Computed values

GGA-PBEsol run on monoclinic TiSnO4 (space group C2, no. 5) finished: hole mass (harmonic mean over directions) = 1.361 m_e
optB88-vdW run on cubic Rb2ScAgBr6 (space group Fm-3m, no. 225), ε_biax = +4.5% in the (111) plane, all other strains zero (remark: doubtful) finished: hole mass (harmonic mean over directions) = 1.574 m_e
GGA-PBE run on trigonal ordered In0.5Al1.5BN3 (space group P3m1, no. 156) finished: hole mass (harmonic mean over directions) = 0.731 m_e
SCAN run on monoclinic ordered In0.5Ga0.5As0.5P0.5 (space group Cm, no. 8), biaxially strained by -3% in the (010) plane finished: hole mass (harmonic mean over directions) = 0.146 m_e
GGA-PBE run on SrHgO2 (space group Pnma) finished: hole mass (harmonic mean over directions) = 0.552 m_e
r²SCAN run on monoclinic ordered Ba0.5Sr0.5TiO3 (space group Pm, no. 6), ε_biax = +2.4% in the (001) plane, all other strains zero (remark: doubtful) finished: hole mass (harmonic mean over directions) = 1.317 m_e
rev-vdW-DF2 run on orthorhombic AlBN2 (space group Pmm2, no. 25), at a pressure of 2 GPa (remark: doubtful) finished: hole mass (harmonic mean over directions) = 1.062 m_e
PBEsol+D3 run on monoclinic ordered SnS0.75Se1.25 (space group Cm, no. 8) finished: hole mass (harmonic mean over directions) = 0.802 m_e